DFT results

cubic BaSnO3 (Pm-3m) | GW (G0W0@PBE) | theoretical direct band gap 1.787 eV; vs expt.: smallest direct gap 3.5 eV (single crystal, onset of direct absorption, approximate, ellipsometry)
Cd2TiSnO6 (R3), +2% biaxial strain in the (0001) plane | GLLB-SC | theoretical direct band gap 4.172 eV
MgCd2ZnO4 (P3m1) | HSE06@PBE | theoretical direct band gap 1.800 eV
CdZn3SSe3 (R3m), uniaxially strained by +1% along [1-100] | PBE0@PBE | theoretical direct band gap 2.778 eV